{"compound": "TiW2Al6", "space_group": "No. 21", "method": "r2SCAN", "cell volume per atom [Å³ per atom]": 15.6}
{"compound": "In4Hf2GeO12", "space_group": "No. 1", "method": "r2SCAN", "cell volume per atom [Å³ per atom]": 11.9}
{"compound": "Ca6SiGeO2", "space_group": "No. 123", "method": "HSE06", "cell volume per atom [Å³ per atom]": 20.9}
{"compound": "InAlPAs", "space_group": "Pmm2", "system": "at 1.5 GPa", "method": "PBEsol", "cell volume per atom [Å³ per atom]": 23.5}
{"compound": "Ba2Ca2Zn2AsPBi2", "space_group": "No. 8", "method": "PBEsol", "cell volume per atom [Å³ per atom]": 28.5}
{"compound": "BaRhSeO6", "space_group": "No. 149", "method": "PBEsol", "cell volume per atom [Å³ per atom]": 14.2}
{"compound": "YRuIr", "space_group": "No. 74", "method": "PET-OMat-S (machine-learned potential)", "cell volume per atom [Å³ per atom]": 18.0}
{"compound": "Co3PdNi4", "space_group": "C2/m", "method": "SevenNet-0 (machine-learned potential)", "cell volume per atom [Å³ per atom]": 11.5}